Simulation summary

| Formula | Case | Functional | Remark | Result |
|---|---|---|---|---|
| oxidation of the Si-Si bond in the SiH3-SiH3 cluster (a model for silicon) by the HO2⁻ anion in aqueous medium | 1 M etchant, +2 explicit H2O, multi-step oxidation | r²SCAN-D4/SMD//B3LYP-D4 | this method missed its lab check | Gibbs energy barrier at 25 °C (largest rise from the reactants or any minimum reached first) 29.3 kJ/mol; log10 of the Eyring rate per bond in s⁻¹ (25 °C, 1 mol/L of etchant) 7.7 |
| aqueous oxidation of the Si-Sb bond of SiH2(OH)-SbH2 (a cluster model of antimony-doped silicon) by ClO⁻ | 3 further explicit waters, etchant at 1 mol/L, a second alternative to the lowest path found, multistep oxidation | PBE0-D3(BJ)/SMD//B3LYP-D4 | this method missed its lab check; only the oxidant's O transfer was searched, and its Cl transfer may be much faster | Gibbs energy barrier at 25 °C (largest rise from the reactants or any minimum reached first) 40.9 kJ/mol |
| aqueous-phase silicon–nitrogen bond hydrolysis assisted by NH3 in silicon nitride modeled as the Si(NH2)2(OH)-NH2 cluster | 3 more waters included explicitly, 1 mol dm⁻³ etchant, proceeds directly with no adduct | ωB97M-V/C-PCM//B3LYP-D4 | this method missed its lab check; ωB97M-V's Si-N barriers are far below those from measured etch rates | Gibbs energy barrier at 25 °C (largest rise from the reactants or any minimum reached first) 72.2 kJ/mol; log10 of the Eyring rate per bond in s⁻¹ (25 °C, 1 mol/L of etchant) 0.1 |
| H3PO4-induced splitting of Ge(SiH3)3-OH (SiGe model cluster) at its Ge–O bond under aqueous conditions | 3 more waters included explicitly, 1 mol dm⁻³ etchant, proceeds directly with no adduct | ωB97M-V/SMD//B3LYP-D4 | this method missed its lab check | Gibbs energy barrier at 25 °C (largest rise from the reactants or any minimum reached first) 50.3 kJ/mol; log10 of the Eyring rate per bond in s⁻¹ (25 °C, 1 mol/L of etchant) 4.0; log10 of the second-order Eyring rate constant per bond in L mol⁻¹ s⁻¹ (25 °C, dilute limit) 4.0 |
| oxidation of the Si-Si bond in the SiH(OSiH3)(SiH3)-SiH3 cluster (a model for the native oxide of silicon) by H2O2 in the presence of NH3 in aqueous medium | 1 mol dm⁻³ preassociated etchant, 3 further water molecules treated explicitly, oxidation in more than one elementary step | ωB97M-V/SMD//B3LYP-D4 | this method missed its lab check | Gibbs energy barrier at 25 °C (largest rise from the reactants or any minimum reached first) 48.5 kJ/mol; log10 of the Eyring rate per bond in s⁻¹ (25 °C, 1 mol/L of preassociated etchant) 4.3 |
| the aqueous cleavage of the Si-O bond of SiF3-OSi(OH)3 (a cluster model of SiO2) by HF2⁻ | 4 further explicit waters, etchant at 1 mol/L, associative path | LC-ωPBE-D3(BJ)/SMD//B3LYP-D4 | this method missed its lab check | Gibbs energy barrier at 25 °C (largest rise from the reactants or any minimum reached first) 24.8 kJ/mol; log10 of the Eyring rate per bond in s⁻¹ (25 °C, 1 mol/L of etchant) 8.4 |
| Si-N bond breaking in silicon nitride (modeled by the cluster SiH(OH)2-NHSiH3) by an aqueous etchant of HF plus H3PO4 | 3 extra explicit H2O, [preassociated etchant] = 1 M, associative mechanism | PBE0-D3(BJ)/SMD//B3LYP-D4 | this method missed its lab check; ωB97M-V's Si-N barriers are far below those from measured etch rates | Gibbs energy barrier at 25 °C (largest rise from the reactants or any minimum reached first) 38.9 kJ/mol; log10 of the Eyring rate per bond in s⁻¹ (25 °C, 1 mol/L of preassociated etchant) 6.0 |
| In–O bond cleavage in In(OH)2(H2O)-OIn(OH)2(H2O) (a cluster model of In2O3) by aqueous NH2OH attacking through its O atom | 3 additional explicit H₂O, etchant at 1 mol L⁻¹, path starting with binding of the new group at the metal center | ωB97M-V/C-PCM//B3LYP-D4 | this method missed its lab check; the metal has fewer neighbors than in many solids, so may react far more easily than its film; the metal may hold too few waters; ωB97M-V's barriers on metals are below measured ones; forms with a further bridge, which can be much lower, were left out | Gibbs energy barrier at 25 °C (largest rise from the reactants or any minimum reached first) 52.9 kJ/mol; log10 of the Eyring rate per bond in s⁻¹ (25 °C, 1 mol/L of etchant) 3.5 |